Calculated properties

- CsCeSnS4 (cesium cerium tin sulfide) [P2_1/m, #11]: r2SCAN+rVV10 average atomic basin volume of cesium from Bader analysis 38.6 Å^3, average atomic basin volume of cerium from Bader analysis 20.8 Å^3, average atomic basin volume of tin from Bader analysis 17.1 Å^3, average atomic basin volume of sulfur from Bader analysis 33.1 Å^3
- MgHgSe2 [P-4m2]: r2SCAN+rVV10 shifted to the HSE06 gap calculated energy difference ΔE (absorption onset minus band gap) 0.04 eV, photon energy hν at the 10 per micron onset of direct absorption 2.82 eV, α_direct at λ = 589 nm 5.6 per μm, maximum theoretical PV efficiency for a 0.5-micrometer-thick absorber (direct absorption only) 30.0 %
- NiPd3 intermetallic [I4/mmm, #139]: r2SCAN meta-GGA Ni local moment 1.16 Bohr magnetons
- Pd6In2B (palladium indium boride) [P4/mmm, #123]: r2SCAN meta-GGA elastic tensor component C11 246 GPa, elastic tensor component C12 97.3 GPa, elastic tensor component C13 134 GPa, elastic tensor component C33 196 GPa, elastic tensor component C44 50.1 GPa, elastic tensor component C66 16.0 GPa
- titanium(IV) selenide [R-3m, #166]: r2SCAN+rVV10 CIE L* 62, CIE a* 19, CIELAB b* 8, CIELAB chroma C* 21
- Mg3RhIn intermetallic [C2/m, #12]: r2SCAN meta-GGA wavelength of the dip in reflectivity 640 nm, dip reflectivity R_dip 54 %
- La3CoGe3 (lanthanum cobalt germanide) [C2/m, #12]: r2SCAN meta-GGA V/N 24.5 Å³/atom
- Ba2CeThO6 [P21/c]: r2SCAN meta-GGA average atomic basin volume of barium from Bader analysis 24.4 Å^3, average atomic basin volume of cerium from Bader analysis 15.6 Å^3, average atomic basin volume of thorium from Bader analysis 17.8 Å^3, average atomic basin volume of oxygen from Bader analysis 15.8 Å^3